According to r2SCAN meta-GGA, Na3Zn2P3 (space group Imma) (no spin) has a formation energy of -0.46 eV atom⁻¹.
According to r2SCAN+U, Co2As2O7 (space group P1, no. 1) has a theoretical band gap of 2.67 eV.